{"formula": "ScTi3In3", "sg": "P63/m", "case": "(0001) surface, 11.7 Å film", "xc": "PET-MAD-S 1.6 (machine-learned potential)", "E_surf [J/m^2]": 1.26}
{"formula": "MnPd2In", "sg": "Fm-3m", "case": "(110) surface, 4.5 Å film", "xc": "GGA-PBEsol", "E_surf [J/m^2]": 1.31}